## Rh_6 on TiN(111) whose next N layer is fully replaced by O, no chemical reaction with the support
r2SCAN+rVV10 results
remark: this method missed its lab check; rests on an intact structure that is metastable against reacting with the surface; its magnetic state differs between methods; an idealized termination
energy of the heaped or upright form less the flat-lying form: -1.78 eV

## Au_4 on bare Si(100)-p(2×2) with tilted (buckled) dimers, no chemical reaction with the support
rev-vdW-DF2 results
remark: the same calculation in r2SCAN+rVV10 missed its lab check; may include a change of the surface itself; rests on an intact structure that is metastable against reacting with the surface
energy of the heaped or upright form less the flat-lying form: 0.80 eV